Calculated properties

1. Ca and Si co-doped wurtzite GaN (16.7% and 16.7% of cation sites, respectively), biaxially strained (+2%) (0001) film, single Ga$_{32}$Ca$_8$Si$_8$N$_{48}$ SQS, coherent polarization reversal through the layered hexagonal phase: HSE06 on r2SCAN+rVV10 geometries (remark: not checked against measurements) energy barrier for polarization reversal 441.3 meV per formula unit
2. nitrogen-doped ZrO$_2$, monoclinic P21/c polymorph, 3.12% anion-site substitution, 1.56% of O sites vacant as compensation, constrained to polar-phase (111) (ε$_{biaxial}$ = -2%), own most stable orientation, Zr$_{32}$O$_{61}$N$_2$ per cell: HSE06 on r2SCAN+rVV10 geometries (remark: not checked against measurements; the monoclinic phase is strongly distorted) total energy relative to the ferroelectric orthorhombic (Pca2_1) film -13.3 meV per formula unit
3. Al$_3$Ni$_2$ (space group P-3m1), isolated [0001] nanowire with a diameter of 1.19 nm, made, wire stoichiometry Al$_{24}$Ni$_{16}$, 40 atoms in the 1D unit cell: PBEsol on rescaled r2SCAN geometries electronic density of states at the Fermi energy, N(E$_F$) 0.502 states/(eV atom)
4. HBr adsorbed on β-Si3N4(0001) with 6.0 Cl and 6.0 NH per nm², coverage 0.67 per nm², intact: r2SCAN+rVV10 energy cost of deforming the surface to its adsorbed geometry 0.00 eV, adsorbate distortion energy 0.00 eV, E$_{int}$ between the deformed adsorbate and surface -0.16 eV, E$_c$^nl contribution to E$_{ads}$ -0.09 eV, ΔZPE_ads 0.02 eV, highest adsorbate harmonic frequency 2565 1/cm
5. H-passivated Si(001)-2×1, except at the reaction site, with a single subsurface P atom just below that site, reaction SiH2Cl2(g) → SiH2Cl* + Cl* (dissociative adsorption) at the two atoms of one dimer (bare Si and bare Si), 2.36 nm² simulation cell: transition-state theory on HSE06-D3(BJ)//r2SCAN+rVV10 (remark: r2SCAN+rVV10 missed its lab check on barriers; a lower path may exist; its electronic state is in doubt) log10 of the surface reaction rate constant in s⁻¹, starting from the adsorbed state, at 400 °C 9.9
6. N on O's site with added H near the interface of amorphous Al2O3 on amorphous InGaZnO4, 0.2 Å into the amorphous InGaZnO4 from interface 1: HSE06 (remark: one site in one model; includes a wider rearrangement of the stack; its depth differs with its charge; the passivant doesn't stay bonded at the defect; not checked against measurements) H binding energy at fixed charge state q = +5 (free-atom reference, positive = bound) 3.33 eV, H binding energy at fixed charge state q = +4 (free-atom reference, positive = bound) 2.78 eV
7. H diffusion along the (10-13)[1-210] symmetric tilt grain boundary in hcp Ru: r2SCAN (remark: this method missed its lab check) E$_m$ of interstitial H along [1-210] 0.36 eV, E$_m$ of interstitial H along [30-3-2] 0.91 eV
8. amorphous indium zinc oxide with an atomic In:Zn ratio of 1:2, Zn atom (bonded to 5 O; 3.85 Å from the defect) at an O vacancy holding one H (charge +1; as H on metal; the missing O was bonded to 3 Zn; nearest metals Zn at 1.7 Å, Zn at 1.8 Å, Zn at 2.7 Å, Zn at 2.9 Å and Zn at 3.2 Å): r2SCAN (remark: not checked against measurements; a learned potential made the glass; without the cell's charged background, about 0.2 eV higher per unit of positive charge; with the core hole its sign may differ) Zn 1s binding energy shift in the initial-state approximation, relative to the Zn mean in the pristine film -0.16 eV, ΔE$_B$(Zn 1s, initial state) with respect to the same site in the defect-free cell -0.11 eV
9. Ga dangling bond with two As and one O back-bond near the Al$_2$O$_3$/Ga-terminated GaAs(001) interface, 0.8 Å into the GaAs from interface 1, the upper cation-terminated (001) face of GaAs against Al2O3, total charge 0, reaction: among the atoms of Ga-H + H′2, a step that breaks Al-H and H-H and forms Ga-H and H-H: r2SCAN+rVV10 (remark: one path at one site in one model; a more direct path may be much lower; a doubtful saddle; no saddle lies above both ends; not checked against measurements) reverse activation energy 1.02 eV
10. beta-SiC, Ag substituting for Si, 3C polytype, charge +1, spin 1, about C3v symmetry, nucleus: Si with 4 C at 1.85 to 1.88 Å, 1.85 Å from the atom with the most spin, mean of 6 alike: HSE06 (remark: the isotropic part lacks core polarization) smallest-magnitude principal value of the ²⁹Si hyperfine tensor 8.51 MHz, intermediate-magnitude principal value of the ²⁹Si hyperfine tensor 9.36 MHz, largest-magnitude principal value of the ²⁹Si hyperfine tensor 9.79 MHz
11. one Nb atom on free-standing monolayer h-BN with a 21.8° tilt boundary of pentagons and heptagons, with N-N bonds: HSE06+rVV10 on r2SCAN+rVV10 geometries (remark: not checked against measurements; the highest hop lies on one face, not in the crossing) energy barrier for passing through the monolayer from its lowest-energy site 3.15 eV
12. α-cristobalite SiO$_2$(101) surface with 4.9 single silanol groups per nm², band of the antisymmetric Si-C stretch of CH3 bonded to Si (mixed with the rock of CH3 bonded to Si; skeletal bend at Si bonded to two C and two O; one mode per cell) at the reacting site after the step O-H* + SiMe3(OEt) → O-SiMe2(OEt)* + CH4, slab model with a cell area of 1.6 nm²: PBEsol (remark: not checked against measurements; the product may have lower forms; rough, from few k-points) in-plane IR intensity per cell (x + y) 100 km/mol
13. α-Al$_2$O$_3$, Pd substituting for Al, charge -2, spin 1/2, about C1 symmetry, nucleus: O with 3 Al at 1.77 to 1.86 Å and 1 Pd at 2.10 Å, 2.1 Å from the atom with the most spin: PBEsol on HSE06 geometries ¹⁷O isotropic hyperfine coupling constant -14.7 MHz, ¹⁷O anisotropic hfi parameter (A∥ − a)/2 -6.69 MHz, net unpaired spin inside the atomic Voronoi polyhedron 0.037 electrons
14. amorphous In-Ga-Zn oxide (In:Ga:Zn = 5:1:3), Zn atom (bonded to 4 O; 2.62 Å from the defect) at interstitial H (charge -1; as H on metal; nearest metals Zn at 1.7 Å, In at 1.9 Å, Zn at 2.6 Å, In at 3.2 Å and In at 3.3 Å): LAK on r2SCAN geometries (remark: such values missed their lab check; a learned potential made the glass; usually not the lowest form at this charge; includes a lasting rearrangement of the glass) ⁶⁷Zn quadrupole coupling constant (C_Q) -14.2 MHz
15. Ge(100)-(2×1) with coadsorbed SH and H (one pair per dimer, all SH along one edge of the dimer row), band of the Ge-S stretch of S bonded to Ge and Mo (one mode per cell) at the reacting site after the step S-H* + MoO2Cl2 → S-MoO2Cl* + HCl, slab model with a cell area of 1.3 nm²: PBEsol (remark: not checked against measurements; the product may have lower forms) IR intensity per cell with the field normal to the surface 2.6 km/mol
16. monoclinic ZrO$_2$ (space group P2$_1$/c), Ir substituting for Zr, charge -2, spin 1/2, about C1 symmetry, nucleus: O with 1 Ir at 1.93 Å and 2 Zr at 2.03 to 2.14 Å, 1.93 Å from the atom with the most spin: HSE06 (remark: this charge is never the stable one) ¹⁷O isotropic hyperfine coupling constant -3.80 MHz, ¹⁷O anisotropic hfi parameter (A∥ − a)/2 -15.5 MHz, ¹⁷O quadrupole coupling constant -3.35 MHz, asymmetry parameter of the electric-field-gradient (EFG) tensor 0.50, net unpaired spin inside the atomic Voronoi polyhedron 0.095 electrons, atomic s spin population ρ$_s$ (PAW sphere) 0.001 electrons
17. monoclinic Ga$_2$O$_3$, Cd substituting for Ga, octahedrally coordinated Ga site, q = -1: PBEsol shortest Cd–O interatomic distance 2.15 Å, k$_{stretch}$(Cd–O) for the nearest O 7.2 eV/Å², Cd–O distance (2nd to 3rd nearest O atoms) 2.19 Å, k$_{stretch}$(Cd–O) for the 2nd–3rd closest O atoms to Cd 6.2 eV/Å², 4th shortest Cd–O interatomic distance 2.27 Å, Cd–O stretching force constant for the 4th nearest O atom 4.1 eV/Å²
18. a-InGaZnO$_4$ (low density, 5.24 g/cc), O atom (bonded to 2 In, 1 Ga and 1 Zn; 3.46 Å from the defect) at an O vacancy holding one H (charge -1; as H on metal; the missing O was bonded to 1 In, 1 Ga and 1 Zn; nearest metals Ga at 1.5 Å, Zn at 1.7 Å, In at 2.3 Å, Zn at 3.0 Å and Zn at 3.3 Å): r2SCAN (remark: such values missed their lab check; a learned potential made the glass; it may ionize in a larger cell; metals trap two of the electrons, and in HSE06 such forms are almost never as stable as charge +1; the sign means little, as η is near 1) oxygen-17 quadrupolar coupling C_Q 2.22 MHz, EFG tensor asymmetry 0.94
19. a bilayer of GaSe-type Ga2SSe (Se-Ga-Ga-S from the bottom) on GaSe sliding from AbbA BaaB to AbbA CbbC stacking, sites lettered from the bottom, anions in capitals, strained to a common lattice: LDA (remark: not checked against measurements; the LDA lacks long-range dispersion) interlayer binding energy (in AbbA BaaB stacking) 8.89 meV/Å²
20. bulk PdCl2 (space group Pnnm), etch reaction PdCl2(s) + NMe3(g) → PdCl2(NMe3)(g): HSE06-D3(BJ)//r2SCAN+rVV10 (remark: only r2SCAN+rVV10 has a lab check's verdict) overall reaction energy, normalized per atom removed 1.23 eV
21. gaseous ZrC10H27N3Si in the saturated vapor over solid Zr2(C6H15NSi)2(NMe2)4 (C6H15NSi has SMILES CC[Si]([N-2])(CC)CC), molecular crystal, space group P21/c, 2 formula units per primitive cell, hypothetical packing copied from the Ti analogue: r2SCAN-D4//rev-vdW-DF2 (remark: the same calculation in rev-vdW-DF2 missed its lab check on differences between like compounds; melting and decomposition are ignored; this method overstates metal-organics' vapor pressures, on average over tenfold) y$_i$ at T$_{sat}$(1 Torr) 3.7e-24
22. distorted form of the adsorbate-free c-TaN(100) surface, S atom (bonded to H and C, and to Ta of the surface) of intact adsorbed BuSH, at a coverage of 0.65/nm²: r2SCAN on r2SCAN+rVV10 geometries (remark: the thin slab distorts; the surface is metastable, as it has a lower form) Q$_{Bader}$ of S (ground state) -0.02 e, final-state partial charge on S from Bader analysis, including the charge of the core hole -0.19 e, adsorbate's uptake of Bader electrons in response to core ionisation (overstates the charge transfer) 0.84
23. SnO$_2$ in the amorphous state, one H2O molecule, guest in the most stable position of one cell, its centre 2.27 Å from the nearest atom of the empty glass, nearest guest–host pair H–O at 1.40 Å: r2SCAN on r2SCAN+rVV10 geometries (remark: not checked against measurements; a learned potential made the glass; for the intact gas, which may also react with the glass) ΔE$_{sol}$ (free gas → dissolved state, negative if exothermic) -0.42 eV
24. partially F-terminated AlN(0001) (three F to every four top Al atoms), surface F atom (bonded to Al; accepting an H bond from S; level with the adsorbate-free surface's top heavy atom; one of 5 alike) beside intact adsorbed EtSH, at a coverage of 1.00/nm²: PBEsol ΔSCF on r2SCAN+rVV10 geometries (remark: its lab check passed, but had no case like this; the slab has an unscreened polarization field; the slab's own field lowers the top's lines by roughly 0.55 eV against the substrate's; a bond of the surface opens) F 1s binding energy (referenced to the vacuum level of the adsorbate-free surface, calibrated to one measured line) 690.50 eV
25. gas-phase oxidative addition Ir(EtCp)(CO) + CH3OH → IrH(CH3O)(EtCp)(CO): PBE0-D3(BJ)//ωB97X-D3(BJ) (remark: the same calculation in ωB97M-V missed its lab check on transition metals' reaction enthalpies; strong spin-orbit coupling is left out) heat of reaction ΔH at 298 K -141.8 kJ mol⁻¹
26. alpha-GeSe, Ca substituting for Ge: HSE06 minimum Ca–Se interatomic distance in charge state 0 2.88 Å, displacement of Ca from the lattice site in charge state 0 0.49 Å
27. reaction Ir(C2H4)2(Cp)* → Ir(cyclo[CCHCHCHCH])(C2H4)2* + H* on Ir(111) precovered with 5.0 O per nm², periodic surface cell of 1.61 square nanometres: optB88-vdW//rev-vdW-DF2 (remark: the same calculation in rev-vdW-DF2 missed its lab check on clean surfaces' barriers; the barrier may be too low, as DFT didn't follow the whole path; any barrier to entering the layer is left out; no saddle, as the path falls straight to the products) highest energy on the proposed pathway, relative to the vapour-phase reactant -0.96 eV
28. amorphous 10:1:1 indium-gallium-zinc oxide, O atom (bonded to 3 In and 1 Ga; 3.60 Å from the defect) at an O vacancy holding one H (charge +1; as H on metal; the missing O was bonded to 2 Ga and 1 Zn; nearest metals Ga at 1.8 Å, Zn at 1.9 Å, Ga at 2.8 Å, Ga at 3.2 Å and In at 3.5 Å): r2SCAN (remark: not checked against measurements; a learned potential made the glass; without the cell's charged background, about 0.2 eV higher per unit of positive charge; with the core hole its sign may differ) O 1s binding energy shift in the initial-state approximation, relative to the O mean in the pristine film 0.13 eV, ΔE$_B$(O 1s, initial state) with respect to the same site in the defect-free cell 0.00 eV
29. Zr on Mo's site in amorphous MoN, mean over sites: PBEsol on r2SCAN geometries (remark: not checked against measurements; a learned potential made the glass; some hops differ from the host atom's; sites were chosen for an easy hop of the host's atom) binding energy to a neighboring Mo vacancy (positive = attractive) 0.56 eV, ΔE$_a$ vs Mo self-diffusion, vacancy hop (barrier difference − binding) -0.95 eV
30. Sc in place of one Al atom 4.0 Å below the Al-terminated Al3Ta(110) surface: rev-vdW-DF2 (remark: this method missed its lab check on pure metals) substitution energy E$_{sub}$ (Sc on the Al site, elemental solid reference states) 0.59 eV
31. clean Si0.25Ge0.75(001)-2×1, band of the scissor of PH2 bonded to Si (one mode per cell) at the reacting site after the step PH3(g) → PH2* + H* (at the two atoms of one dimer (bare Si and bare Si)), 2.5 nm² cell: r2SCAN+rVV10 (remark: not checked against measurements; the product may have lower forms) IR intensity per cell with the field normal to the surface 2.9 km/mol
32. dissociation of adsorbed N$_2$O into adsorbed NO and N on Cl-precovered Mo(110) (8.9 Cl atoms per nm²), periodic surface cell of 1.12 square nanometres: RPBE//rev-vdW-DF2 (remark: the layer rearranges into a higher form than its reference, and a lower one may exist) E$_a$ of the reverse step, with the products adsorbed apart as the reference 1.58 eV, transition-state energy relative to the gas-phase reactant 0.72 eV